| crystal | case | theory | remark | result |
|---|---|---|---|---|
| V_O + 2H defect close to the β-Ga2O3(-201)/amorphous Al2O3 interface | in the amorphous Al2O3, 0.7 Å away from interface 2 | r2SCAN meta-GGA | one site in one model; not checked against measurements | binding energy (positive if bound) relative to 2 free H atoms (Fermi level at the CBM of β-Ga2O3) 4.51 eV |
| near-interface O vacancy complexed with 2 H atoms at HfO2/Si(001) | 2.7 Å from the upper (001) face of Si, interface 1, into amorphous HfO2 | HSE06 hybrid DFT | one site in one model; not checked against measurements | binding energy (positive if bound) relative to 2 free H atoms (charge +1 before and after) 4.35 eV; binding energy (positive if bound) relative to 2 free H atoms (charge 0 before and after) 5.94 eV |
| defect complex V_O + 2 H near the heterointerface of an amorphous HfO2 film on amorphous SiO2 | in the amorphous HfO2, 2.0 Å away from interface 1 | HISS | one site in one model; not checked against measurements | binding energy (positive if bound) relative to 2 free H atoms (charge 0 before and after) 5.47 eV; binding energy (positive if bound) relative to 2 free H atoms (Fermi level at the CBM of amorphous HfO2) 3.66 eV |
| an N vacancy with added 2 H near the interface of SiO2 on the polar faces of GaN | 1.3 Å into the GaN from interface 1, the Ga face, (0001), of GaN against SiO2 | HISS | one site in one model; the defect moves or rebonds away from this site; includes a wider rearrangement of the stack; its depth differs with its charge; not checked against measurements | binding energy (positive if bound) relative to 2 free H atoms (charge +1 before and after) 5.59 eV |
| O vacancy with added 2 H near the interface of amorphous Al2O3 on SnO(001) | SnO side of interface 1, d = 2.7 Å | r2SCAN+rVV10 | one site in one model; includes a wider rearrangement of the stack; the passivant doesn't stay bonded at the defect; not checked against measurements | binding energy (positive if bound) relative to 2 free H atoms (charge +1 before and after) 4.51 eV |
| N vacancy with added 2 H near the interface of pseudomorphic Al0.25Ga0.75N on GaN(0001) | 1.0 Å into the Al0.25Ga0.75N from interface 1, the Ga face, (0001), of GaN against Al0.25Ga0.75N | HISS | one site in one model; not checked against measurements | binding energy (positive if bound) relative to 2 free H atoms (charge +3 before and after) 5.26 eV; binding energy (positive if bound) relative to 2 free H atoms (charge +2 before and after) 3.45 eV; binding energy (positive if bound) relative to 2 free H atoms (charge +1 before and after) 4.31 eV; binding energy (positive if bound) relative to 2 free H atoms (charge 0 before and after) 4.03 eV; binding energy (positive if bound) relative to 2 free H atoms (charge -1 before and after) 3.97 eV; binding energy (positive if bound) relative to 2 free H atoms (Fermi level at the VBM of GaN) 5.26 eV |
| defect complex V_O + 2 H near the heterointerface of an amorphous Al2O3 film on amorphous SiO2 | in the amorphous SiO2, 0.5 Å away from interface 1 | HSE06 hybrid DFT | one site in one model; includes a wider rearrangement of the stack; not checked against measurements | binding energy (positive if bound) relative to 2 free H atoms (Fermi level at mid-gap of amorphous Al2O3) 5.09 eV |